Simulation summary

Task: estimate the r2SCAN meta-GGA result for hexagonal tantalum diboride ((112̄0)-plane biaxial strain: -3%).
Answer: lowest optical phonon at the zone centre (negative if imaginary) 390.1 cm⁻¹, electron-phonon coupling constant λ 1.002 and electrons' mean free path at 300 K 6.990 nm

Task: estimate the PET-MAD-S 1.6 (machine-learned potential) result for CsCl-type GaRu ((110)-plane biaxial strain: -1%).
Answer: lowest optical phonon at the zone centre (negative if imaginary) 205.6 cm⁻¹